[rev-vdW-DF2] reaction SiCl* → Cl* + Si* on Ru/Si-terminated CsCl-type RuSi(110) precovered with 6.2 P per nm², simulation cell of 0.97 nm² in the surface plane (remark: the barrier may be too high, as the path starts above the reactants' lowest state; the surface itself rearranges): Si-Cl distance in the transition state (breaking bond) = 2.97 Å, magnitude of the transition state's imaginary frequency (rigid slab) = 87 cm-1, net Bader charge on the adsorbate in the transition state = -0.10 e, zero-point correction to the forward barrier = -0.04 eV